At the r2SCAN meta-GGA level, tetragonal ScMnRu$_2$C (space group P4/mmm, #123) shows an Im ε$_{inter}$ at ħω = 0.5 eV of 55, an Im ε$_{inter}$ at ħω = 0.75 eV of 40, an Im ε$_{inter}$ at ħω = 1 eV of 25, an Im ε$_{inter}$ at ħω = 1.25 eV of 15, an Im ε$_{inter}$ at ħω = 1.5 eV of 15 and an Im ε$_{inter}$ at ħω = 2 eV of 21.